Simulation summary

* GeSi5C5Sn (Cm): PBE (remark: doubtful) near-Fermi-level density of states (DOS, window half-width ≈ 0.4 eV) 0.089 states/eV per atom
* V3Pb2O9 (Cc, no. 9): r2SCAN total magnetic moment per atom 0.07 Bohr magnetons per atom